Calculated properties

- intermetallic IrIn2 (Fddd, No. 70), r²SCAN geometry, a < b < c setting: LAK product ρλ of resistivity and mean free path (constant mean free path, along a) 11.9 ×10⁻¹⁶ Ω m², product ρλ of resistivity and mean free path (constant mean free path, along b) 16.5 ×10⁻¹⁶ Ω m², product ρλ of resistivity and mean free path (constant mean free path, along c) 15.9 ×10⁻¹⁶ Ω m², product ρλ of resistivity and mean free path (constant mean free path, from the conductivity's mean over directions) 14.5 ×10⁻¹⁶ Ω m²
- pentatitanium trisilicide (P6_3/mcm, No. 193), tungsten diffusion by exchange with a vacancy, replacing titanium, with a titanium-site vacancy as its partner: PBEsol on r2SCAN geometries (remark: not checked against measurements) solute-vacancy binding energy (positive if they attract) 0.05 eV
- rhenium (P6_3/mmc, No. 194), substitutional Te solute on the Re site at the (0001) deformation fault (I2): r2SCAN meta-GGA Bader charge of Te (on the site nearest the fault plane) -0.15 e, distance from Te to its nearest atom (on the site nearest the fault plane) 2.857 Å, Bader charge of Te (far from the fault) -0.17 e, distance from Te to its nearest atom (far from the fault) 2.817 Å, relaxation volume (far from the fault) 5.2 Å³
- GaEt3 adsorbed on Ru(0001), with a full layer of H in fcc hollows, coverage 0.99 × 10¹⁴ cm⁻², molecular state: vdW-DF2 (remark: not checked against measurements) adsorption energy (negative if bound) -0.69 eV
- beta-gallium(III) oxide, manganese-on-gallium substitution, charge +1, spin 3/2, on the Ga site with 6 O at a mean 2.00 Å, about Cs symmetry, nucleus: Mn with 6 O at 1.87 to 1.97 Å, part of the defect and with the most spin: DD-PBE0 on HSE06 geometries (remark: not checked against measurements) quadrupole coupling eQVzz/h of ⁵⁵Mn 8.88 MHz
- gas-phase dissociation iPr-fmd⁺ (rearranged) → (CH3)2CHNCH⁺ + NiPr, parent molecule: the neutral radical of the N,N'-diisopropylformamidinato ligand: ωB97M-V//ωB97X-D3(BJ) (remark: not checked against measurements) dissociation energy at 0 K 4.04 eV
- gaseous Si(vinyl), name: vinylsilicon: binary-encounter-Bethe (BEB) theory on Hartree-Fock orbitals with an ωB97M-V threshold (remark: not checked against measurements) electron-impact ionization rate coefficient (Maxwellian electrons, kT = 2 eV) 9.9e-16 m³/s, electron-impact ionization rate coefficient (Maxwellian electrons, kT = 3 eV) 4.9e-15 m³/s, electron-impact ionization rate coefficient (Maxwellian electrons, kT = 5 eV) 2.1e-14 m³/s, electron-impact ionization rate coefficient (Maxwellian electrons, kT = 10 eV) 8.2e-14 m³/s
- one Nb atom on free-standing monolayer h-BN with a single N vacancy: r2SCAN+rVV10 (remark: not checked against measurements; a trap on the path costs more to leave) barrier to pass through the sheet from where it lands (from above) 2.71 eV, barrier to pass through the sheet from where it lands (from below) 2.71 eV
- amorphous SiO2 with 4.1 × 10¹⁴ F atoms/cm², etch step (*O)SiF3 + HF(g) → *OH + SiF4(g) (HF breaking the last Si-O back bond; once the site has reacted with 1 HF), initial d(Si-F) = 1.56, 1.57, 1.57 Å and d(Si-O) = 1.61 Å at the reacting Si, 1.61 Å bond broken, cell area 1.45 nm²: r2SCAN+rVV10 (remark: one patch of a glass that a learned potential made; one site of one small amorphous model; the surface is metastable, as it has a lower form) change in the cell's outward dipole (at the transition state, from the surface before the step) -0.02 e Å, change in the cell's outward dipole (after the step, with any gaseous product gone, from the surface before the step) -0.12 e Å
- monoclinic hafnia (P2_1/c, No. 14), defect pair of hydrogen in an interstitial position and a strontium-on-hafnium substitution, charge -1, C1 symmetry, local vibrational mode: the highest of 2, mainly a stretch of O-H: r2SCAN meta-GGA harmonic wavenumber 3610 cm-1, harmonic wavenumber (D in place of the defect's H) 2624 cm-1, harmonic wavenumber (¹⁸O in place of ¹⁶O at an O 0.97 Å from the defect's H) 3599 cm-1
- wurtzite-type AlN(0001) capacitor with N-terminated VN(111) electrodes at zero bias, 8 cation layers thick, rock-salt VN strained to match the film, abrupt interfaces, single domain: r2SCAN+rVV10 (remark: not checked against measurements; the electrode is strained by up to 5.6%; an electrode reconstructed) out-of-plane polarization in the film's middle as a share of the bulk's 101 %
- substitutional Sb on the W site in freestanding 2H-WS2 monolayer: HSE06 hybrid DFT (remark: such values missed their lab check) transition level above valence band (-1/-2) 2.73 eV, transition level below conduction band (-1/-2) -0.37 eV, transition level relative to the vacuum level (-1/-2) -3.38 eV
- indium phosphide, phosphorus vacancy, charge 0, spin 1/2, about D2d symmetry, nucleus: In with 3 P at 2.57 to 2.65 Å, with the most spin, mean of 4 alike: DD-PBE0 on HSE06 geometries (remark: this charge is never the stable one; a mean over unlike nuclei or directions; the isotropic part lacks core polarization) isotropic ¹¹⁵In hyperfine coupling a 913 MHz, axial ¹¹⁵In hyperfine coupling b (A∥ = a + 2b) 33.4 MHz
- fluorite-type LaH2 (Fm-3m), r2SCAN structure: r2SCAN with spin–orbit coupling + Boltzmann transport with a constant mean free path (remark: the same calculation in r2SCAN missed its lab check) ordinary weak-field Hall coefficient at 295 K (negative if electron-like) -0.142 ×10⁻¹⁰ m³/C
- uncovered W(110) vs. NH2/NH-terminated amorphous Si3N4 (4.3 and 4.3 per nm² respectively), initial uptake of HfCl4 after the inhibitor benzotriazole (100 Pa; a full layer wherever it stays), gas-phase precursor at a pressure of 10 Pa: transition-state theory on optB88-vdW//r2SCAN+rVV10 (no better than guessing on published processes) (remark: r2SCAN+rVV10 missed its lab check on sticking probabilities; first steps on ideal surfaces, not a film's selectivity; one patch of a glass that a learned potential made; the slab has a lower form; this approach missed its lab check on selectivity; uptake on Si3N4 is rough; uptake on W(110) may be too high) log10 of the uptake rate on W(110) over that on Si3N4 (150 °C) 20.2
- underdense amorphous InGaZnO4 of density 4.75 g/cm³, In atom (bonded to 5 O; 3.33 Å from the defect) at interstitial H (charge -1; as a hydroxyl; nearest metals Zn at 2.4 Å, In at 2.5 Å, Zn at 2.5 Å, Zn at 2.9 Å and Ga at 3.1 Å): r2SCAN meta-GGA (remark: not checked against measurements; a learned potential made the glass; metals trap two of the electrons, and in HSE06 such forms are almost never as stable as charge +1; without the cell's charged background, about 0.2 eV higher per unit of positive charge; with the core hole its sign may differ) initial-state In 1s binding-energy shift (relative to its element's mean in the defect-free film) -0.04 eV, initial-state In 1s binding-energy shift (relative to the same atom without the defect) -0.02 eV